{"formula": "K2InPu3O12", "sg": "No. 5", "xc": "r2SCAN meta-GGA", "E_f [eV per atom]": -2.35}